Simulation summary

Bi6MgO8(SO4)2 (C2); HSE06; theoretical Eg 4.3 eV
hexagonal Eu(OH)3; HSE06; theoretical Eg 3.3 eV
BiCrSbO6 (P42nm); HSE06; theoretical Eg 0.8 eV
BaBiCoO4 (P-1); HSE06; theoretical Eg 3.6 eV